DFT results

Calculations on an O atom (bonded to 1 Ga and 2 Zn; 2.79 Å from the defect) at interstitial H (charge +1; as a hydroxyl; nearest metals Zn at 2.4 Å, In at 2.5 Å, Zn at 2.6 Å, In at 2.7 Å and Ga at 3.0 Å) in amorphous In-Ga-Zn oxide (In:Ga:Zn = 4:2:3) with r²SCAN (remark: such values missed their lab check; a learned potential made the glass) yield a ¹⁷O NMR quadrupolar coupling parameter C_Q of 4.66 MHz and a quadrupolar asymmetry of 0.28. With r²SCAN, we obtain for Mn substituting for Si in β-Si3N4 in P63/m an unpaired electron count at charge +1 of 2, an unpaired electron count at charge 0 of 3, an unpaired electron count at charge -1 of 4, an unpaired electron count at charge -2 of 5, a Mn local moment for q = +1 (PAW sphere) of 1.85 Bohr magnetons and a Mn local moment for q = 0 (PAW sphere) of 2.64 Bohr magnetons. With transition-state theory with Eckart tunneling on PW6B95-D3(BJ)//ωB97X-D3(BJ), we obtain for oxygen atom transfer between Co(CO)3 and N2O to give CoO(CO)3 and N2 in the gas phase (remark: the same calculation in ωB97M-V missed its lab check on rates; spin-contaminated; needs a change of spin, so may be far slower) a base-10 logarithm of the bimolecular rate constant (cm³ molecule⁻¹ s⁻¹) on the doublet potential energy surface at 100 °C in the high-pressure limit of -24.9, a base-10 logarithm of the bimolecular rate constant (cm³ molecule⁻¹ s⁻¹) on the doublet potential energy surface at 200 °C in the high-pressure limit of -22.3, a base-10 logarithm of the bimolecular rate constant (cm³ molecule⁻¹ s⁻¹) on the doublet potential energy surface at 300 °C in the high-pressure limit of -20.5 and a base-10 logarithm of the bimolecular rate constant (cm³ molecule⁻¹ s⁻¹) on the doublet potential energy surface at 400 °C in the high-pressure limit of -19.3. Calculations on gaseous AlH(NMe2)⁻ (singlet, anion of: (dimethylamido)hydridoaluminium) with ωB97X-D3(BJ) yield a charge on the Al atom from Hirshfeld population analysis (HPA) of -0.27 e, a charge from Hirshfeld population analysis on the lone H bound to the central Al of -0.26 e and a Hirshfeld charge of the dimethylamido group of -0.47 e. With scalar-relativistic r2SCAN, we obtain for the Sr–Tc pair (neutral atoms, isolated) (lowest electronic state found) an E(HOMO) at a distance of 0.7 Å of -3.78 eV, an E(HOMO) at a distance of 0.8 Å of -4.30 eV, an E(HOMO) at a distance of 0.9 Å of -5.00 eV, an E(HOMO) at a distance of 1 Å of -5.66 eV, an E(HOMO) at a distance of 1.1 Å of -5.09 eV and an E(HOMO) at a distance of 1.2 Å of -4.75 eV. With HSE06-D3(BJ)//r2SCAN+rVV10, we obtain for the reaction AlMe3 → AlMe2* + Me* (AlMe3 = trimethylaluminium) on Cu2O(100) with bridging OH at an areal density of 5.6/nm², standing in for copper's native oxide (1.43 nm² cell) (remark: r2SCAN+rVV10 missed its lab check on barriers; the saddle covers only part of the step) an activation barrier from the adsorbed state of 1.46 eV and a transition-state energy relative to the separated reactants of -0.04 eV. With r2SCAN with semicore states, we obtain for an O atom (bonded to 2 In and 1 Zn at 1.94 to 2.06 Å) in a-InGaZnO4 cooled at a rate of 270 × 10¹² K/s (defect-free, quenched sample 2) (remark: such values missed their lab check; a learned potential made the glass) a ¹⁷O NMR quadrupolar coupling parameter C_Q of 5.31 MHz. Calculations on Mo(CO)6 adsorbed on a full inhibitor layer of butanoic acid (bound by nPrCOOH + OH* → C4H7O2* + H2O; 4.5 per nm²), less one molecule per cell, on amorphous Al2O3 with 7.2 OH per 100 Å² of surface (1.11 nm² cell) with r2SCAN+rVV10 (remark: not checked against measurements; one patch of a glass that a learned potential made; the reference layer relaxed to a lower form; the slab has a lower form) yield a molecular E_ads, negative for exothermic adsorption of -0.89 eV. With harmonic transition-state theory on rev-vdW-DF2, we obtain for the reaction MoCp(NH)* → Mo(NH)* + (Cp)* on Mo/N-terminated β-Mo2N(001) (remark: this method missed its lab check on barriers; the saddle has no imaginary mode on a rigid slab; close to its periodic image, so may depend on the cell's size; a much lower path may exist; DFT didn't follow the whole path) a log10(k_f/s⁻¹) at 200 °C of -5.1, a log10(k_f/s⁻¹) at 300 °C of -2.1 and a log10(k_f/s⁻¹) at 400 °C of 0.1. Calculations on Me2NSiH3 on a clean Ta(110) surface (coverage 0.81 per nm², reacted: split into SiC2H6N (on Ta) and 3 × H (on Ta), 2 Si-H and 1 C-H bonds opened) with vdW-DF2 (remark: the same calculation in r2SCAN+rVV10 missed its lab check; other products may be lower) yield a ΔE_ads, reactive, from the gas phase (exothermic < 0) of -3.00 eV. With HSE06, we obtain for an N vacancy near the interface of SiO2 on GaN(1-100) (0.6 Å into the GaN from interface 2, at a site bonded to 3 Ga + 1 Si) (remark: one site in one model; the defect moves or rebonds away from this site; this method missed its lab check) a +1/-1 trap level above the GaN valence band edge of 3.10 eV, an energy from the +1/-1 defect transition level up to the GaN CBM of 0.11 eV, a Fermi level above the amorphous SiO2 VBM at which charge states +1 and -1 have equal formation energy of 4.37 eV and an E_C − E_t (+1/-1, a-SiO2) of 3.10 eV. Calculations on NH2/NH3-terminated AlN(0001) (3:1, one ligand on every top Al) after NH2-to-F exchange at 6.0 sites/nm² (1.00 nm² cell) with r2SCAN+rVV10 (remark: from a provisional projection; the polar slab has an unscreened field) yield a ⟨ICOHP⟩ of F–Al bonds, added F bound to 1 Al of -7.28 eV and an ICOBI bond index of the F–Al bonds, averaged over added F with Al coordination number 1 of 0.56. Calculations on the gas-phase dissociative ionization e⁻ + POCl → PO + Cl⁺ + 2 e⁻ with B2GP-PLYP-D3(BJ)//ωB97X-D3(BJ) (remark: not checked against measurements) yield a thermochemical reaction threshold ΔE(0 K) of 16.55 eV. Calculations on gaseous CrI (name: chromium monoiodide) with B2GP-PLYP-D3(BJ)//ωB97X-D3(BJ) (remark: not checked against measurements; a ground state's spin is unsure) yield an adiabatic electron affinity of 1.28 eV. With PBE0-D3(BJ), we obtain for gaseous [GaH2(NEtMe)]2 a magnitude of the dipole moment of 0.40 D, a highest occupied molecular orbital eigenvalue, ε_HOMO of -7.08 eV, a calculated ΔE_HOMO-LUMO of 6.88 eV, a ZPE of 662.6 kJ/mol, a standard molar entropy S°_m(298 K) of 509 J/(mol K) and a harmonic frequency of the strongest IR band of 697 cm^-1. Calculations on a C substitutional neighboring H at an interstitial site in Si (in its lowest form at each charge) with HSE06 yield a lowest of the three principal elastic dipole components, charge +1, Fermi level pinned to the VBM (positive = lattice dilation) of -10.1 eV, an intermediate principal double-force moment of the defect (elastic dipole, positive = expansive), charge +1, Fermi level at the top of the valence band of -10.1 eV and a largest principal value of the elastic dipole tensor in charge state +1 with the Fermi level at the VBM (positive for lattice expansion) of 1.9 eV.